V2SrO5 (space group P21/m), neutral vanadium vacancy, 32 atoms per supercell / PBEsol+SOC (remark: doubtful: the run may have ended in a false, metastable or unconverged electronic or spin state) / total spin moment per cell: 1 μ_B / maximum site-projected spin moment: 0.826 μ_B
Ba2TiO4 (space group P21/c), Lu substituting for Ba (8-fold site), 1 in 8 / PBEsol / total spin moment per cell: 1 μ_B / maximum site-projected spin moment: 0.257 μ_B
TiCu2Ag2S4 (space group I-42m), substitutional Al impurity at the Ti site, 1-in-4 replacement / HSE06 (remark: doubtful) / total spin moment per cell: 1 μ_B
LaK2O6I (space group Fm-3m), substitutional N impurity at the O site, 4.17% N substitution / EV93 / total spin moment per cell: 1.004 μ_B / maximum site-projected spin moment: 0.484 μ_B
Sc2MnS4 (space group C2/m), N substituting for S (4-fold site), 1 in 16 / PBEsol (remark: doubtful: the moment doesn't fit the electron count, so bands are partly filled on this k-mesh) / total spin moment per cell: 0.574 μ_B / maximum site-projected spin moment: 3.940 μ_B
wolframite-type NiMoO4 (space group P2/c), Al substituting for Ni, 1 in 4 / LDA (remark: not the ground state) / total spin moment per cell: 4.999 μ_B / maximum site-projected spin moment: 1.297 μ_B
Mo2S3Te (space group Pmm2), neutral Mo vacancy (site 4 of 4), 24 atoms per supercell / r2SCAN+rVV10 (remark: doubtful: the moment doesn't fit the electron count, so bands are partly filled on this k-mesh) / total spin moment per cell: 2.845 μ_B / maximum site-projected spin moment: 0.295 μ_B
Np2Na6O7N (space group Cmmm), closely spaced dopants / PBEsol / total spin moment per cell: 6 μ_B / maximum site-projected spin moment: 1.586 μ_B / pair interaction energy (negative = attractive): -0.021 eV
alpha-Ga2O3 (space group R-3c), Fe substituting for Ga, 1 in 16 / LDA+U / total spin moment per cell: 5 μ_B / maximum site-projected spin moment: 4.198 μ_B
PdBaI4O12 (space group P1), substitutional F impurity at the O site (site 4 of 12), 4.17% F substitution / WC / total spin moment per cell: 1 μ_B / maximum site-projected spin moment: 0.404 μ_B
B4 MgSe, substitutional Ir impurity at the Mg site, 6.25% Ir substitution / mBJ / total spin moment per cell: 3 μ_B / maximum site-projected spin moment: 1.946 μ_B
Ta3Ba4LiO12 (space group Im-3m), neutral Ba vacancy, 40 atoms per supercell / PBEsol / total spin moment per cell: 2 μ_B / maximum site-projected spin moment: 0.162 μ_B
FeCl4 (space group Cmmm), neutral Fe interstitial, 30 atoms per supercell / optB88-vdW (remark: doubtful: the moment doesn't fit the electron count, so bands are partly filled on this k-mesh) / total spin moment per cell: 4.756 μ_B / maximum site-projected spin moment: 3.768 μ_B
UAsTe (space group P4/nmm), substitutional Se impurity at the Te site, 1-in-8 replacement / HSE06 / total spin moment per cell: 19.78 μ_B / maximum site-projected spin moment: 2.671 μ_B
GaAl3N3P (space group Pm), Cd substituting for Ga, 1 in 4 / r2SCAN (remark: doubtful) / total spin moment per cell: 0.250 μ_B / maximum site-projected spin moment: 0.039 μ_B
Lu2Si2O7 (space group P41212), neutral Si vacancy, 44 atoms per supercell / MS1 (remark: doubtful: the cell isn't fully relaxed) / total spin moment per cell: 1.998 μ_B / maximum site-projected spin moment: 0.683 μ_B
TiWNiCu (space group P4mm), Fe substituting for Cu, 1 in 8 / r2SCAN (remark: doubtful) / total spin moment per cell: 7.202 μ_B
RbHSeO4 (space group P1), substitutional F impurity at the O site (site 5 of 12), 8.33% F substitution / PBEsol / total spin moment per cell: 1 μ_B / maximum site-projected spin moment: 0.217 μ_B
Bi2AgRuO6 (space group R3), neutral F interstitial defect, 30 atoms per supercell / r2SCAN+D3(BJ) / total spin moment per cell: 8 μ_B / maximum site-projected spin moment: 1.603 μ_B
M'-TaYO4 (space group P2/c), substitutional Fe impurity at the Ta site, 1-in-4 replacement / PBEsol / total spin moment per cell: 3 μ_B / maximum site-projected spin moment: 2.083 μ_B
RuNa4H6 (space group R-3c), substitutional Ir impurity at the Ru site, 1-in-4 replacement / HSE06 (remark: doubtful) / total spin moment per cell: 0.500 μ_B / maximum site-projected spin moment: 0.087 μ_B
δ′-SrSiO3, substitutional B impurity at the Si site (site 1 of 2), 1-in-8 replacement / BLYP / total spin moment per cell: 1.004 μ_B / maximum site-projected spin moment: 0.392 μ_B
TiZrBa2O6 (space group P4mm), substitutional Sc impurity at the Ti site, 1-in-4 replacement / PBEsol (remark: doubtful: the moment doesn't fit the electron count, so bands are partly filled on this k-mesh) / total spin moment per cell: 0.749 μ_B / maximum site-projected spin moment: 0.095 μ_B
Ge2OF4 (space group Cc), neutral F vacancy (site 4 of 4), 28-atom cell / r2SCAN (remark: doubtful) / total spin moment per cell: 0.500 μ_B